DFT results

At the PBEsol level, Heusler Co2MnSb (Fm-3m) shows a volumetric mass density of 9.360 g/cm3, a mean nearest-neighbour (NN) spacing of 2.570 angstrom, an a-axis lattice constant of 5.935 angstrom and an average Sb-site bond length (8 nearest neighbors) of 2.570 angstrom.
At the SevenNet-0 (machine-learned potential) level, Nb4CN2 (I4/mmm) shows a cell volume per atom of 12.5 A^3/atom.
According to PET-OMat-S (machine-learned potential), Co3NiHf4 (Im-3m) has a bulk modulus of 147 GPa.
According to PBE, a free-standing 2D crystal of ZrTe2 (under an in-plane biaxial strain of +3%) has an electron work function of 4.87 eV.
According to rVV10, GeBiIn3Te7 (P3m1) has a cell volume per atom of 32.6 A^3/atom.
According to PBEsol, Sn2CGe (P-4m2) (at 6 GPa) (remark: without LO-TO splitting) has a highest phonon wavenumber at q = 0 (without LO–TO splitting) of 512 cm^-1.
At the PBEsol level, marcasite-type RuP2 (Pnnm) shows a Hill shear modulus of 147.6 GPa, a Hill-averaged Young's modulus of 358.1 GPa, a Poisson's ratio (Voigt–Reuss–Hill average) of 0.213, a longitudinal wave velocity of the polycrystalline aggregate of 8.005 km/s and a speed of sound (shear waves, polycrystal) of 4.834 km/s.
At the MACE-MPA-0 (machine-learned potential) level, KSbO2 (R-3m) shows a Hill shear modulus of 32.35 GPa, a Hill-averaged Young's modulus of 84.33 GPa, a stiffness matrix element C11 of 138.5 GPa, a stiffness matrix element C12 of 67.87 GPa, a stiffness matrix element C13 of 38.68 GPa and a stiffness matrix element C33 of 96.94 GPa.
At the r2SCAN level, CsVSi2O6 (Pmn21) shows a net magnetic moment μ of 0.20 μB per atom.
According to LDA+U, BaTiO3 (I4/m) has a reciprocal of the direction-averaged inverse hole effective mass of 2.130 m₀.
At the PET-OMat-S (machine-learned potential) level, Zn8S3Se3Te2 (P3m1) shows a cell volume per atom of 23.7 A^3/atom.
At the PBEsol level, Al2InSc2N5 (I4/mmm) (uniaxial [001] strain of -2%) shows a mean transverse strain ε_trans of 0.561 %.